gaseous In(NCO), name: (isocyanato)indium
functional: G0W0@ωB97X-D3(BJ)//ωB97X-D3(BJ)
remark: not checked against measurements
binding energy of occupied level 2 (counted from the highest, with levels of like energy grouped): 10.2 eV
binding energy of occupied level 3 (counted from the highest, with levels of like energy grouped): 10.8 eV
binding energy of occupied level 4 (counted from the highest, with levels of like energy grouped): 14.8 eV
binding energy of occupied level 5 (counted from the highest, with levels of like energy grouped): 15.6 eV
binding energy of occupied level 6 (counted from the highest, with levels of like energy grouped): 16.7 eV
binding energy of occupied level 7 (counted from the highest, with levels of like energy grouped): 25.1 eV

gaseous Al(SiH3)3, name: tris(silyl)aluminium
functional: G0W0@ωB97X-D3(BJ)//ωB97X-D3(BJ)
remark: not checked against measurements
binding energy of occupied level 2 (counted from the highest, with levels of like energy grouped): 12.5 eV
binding energy of occupied level 3 (counted from the highest, with levels of like energy grouped): 13.0 eV
binding energy of occupied level 4 (counted from the highest, with levels of like energy grouped): 17.6 eV
binding energy of occupied level 5 (counted from the highest, with levels of like energy grouped): 18.0 eV

gaseous SnMe(NH2), name: amido(methyl)tin
functional: G0W0@ωB97X-D3(BJ)//ωB97X-D3(BJ)
remark: not checked against measurements
binding energy of occupied level 2 (counted from the highest, with levels of like energy grouped): 9.6 eV
binding energy of occupied level 3 (counted from the highest, with levels of like energy grouped): 11.2 eV
binding energy of occupied level 4 (counted from the highest, with levels of like energy grouped): 13.8 eV
binding energy of occupied level 5 (counted from the highest, with levels of like energy grouped): 15.4 eV
binding energy of occupied level 6 (counted from the highest, with levels of like energy grouped): 16.1 eV
binding energy of occupied level 7 (counted from the highest, with levels of like energy grouped): 21.8 eV

gaseous GaMe(OMe)2, name: dimethoxo(methyl)gallium
functional: G0W0@ωB97X-D3(BJ)//ωB97X-D3(BJ)
remark: not checked against measurements
binding energy of occupied level 2 (counted from the highest, with levels of like energy grouped): 10.4 eV
binding energy of occupied level 3 (counted from the highest, with levels of like energy grouped): 10.7 eV
binding energy of occupied level 4 (counted from the highest, with levels of like energy grouped): 12.4 eV
binding energy of occupied level 5 (counted from the highest, with levels of like energy grouped): 14.3 eV
binding energy of occupied level 6 (counted from the highest, with levels of like energy grouped): 14.4 eV
binding energy of occupied level 7 (counted from the highest, with levels of like energy grouped): 14.5 eV